In$_{5}$LiSe$_{8}$ in F$\bar{4}$3m, #216, temperature: 300
functional: Boltzmann equation in PET-MAD, on a structure that the potential relaxed and DFT didn't
coherence fraction κ$_{C}$/κ$_{L}$ at room temperature (MLIP, BTE): 10.00 %
relative weight of the four-phonon channel in the scattering of phonons that carry heat, from MLIP-based Boltzmann transport at room temperature: 9.0 %
MLIP-BTE mean free path Λ$_{50}$ at 50% thermal conductivity accumulation at room temperature: 81.8 nm
MLIP lattice thermal conductivity in the a direction at room temperature from the phonon BTE: 2.14 W/(m K)
b-axis lattice thermal conductivity at room temperature (machine-learned interatomic potential, phonon BTE): 2.14 W/(m K)
c-axis lattice thermal conductivity at room temperature from the Boltzmann transport equation with a machine-learned potential: 2.14 W/(m K)

AuS$_{2}$Tl in P42$_{1}$2, #90, temperature: 300
functional: Boltzmann equation in PET-MAD, on a structure that the potential relaxed and DFT didn't
coherence fraction κ$_{C}$/κ$_{L}$ at room temperature (MLIP, BTE): 3.20 %
relative weight of the four-phonon channel in the scattering of phonons that carry heat, from MLIP-based Boltzmann transport at room temperature: 27.5 %
MLIP-BTE mean free path Λ$_{50}$ at 50% thermal conductivity accumulation at room temperature: 10.0 nm
MLIP lattice thermal conductivity in the a direction at room temperature from the phonon BTE: 0.35 W/(m K)
b-axis lattice thermal conductivity at room temperature (machine-learned interatomic potential, phonon BTE): 0.35 W/(m K)
c-axis lattice thermal conductivity at room temperature from the Boltzmann transport equation with a machine-learned potential: 6.09 W/(m K)